Li2MgGeO4 [Pmn21] by DFT-r2SCAN -> D_calc 3.38 g/cm^3, energy relative to competing phases -14 meV per atom, cohesive energy (E_coh) 4.87 eV atom⁻¹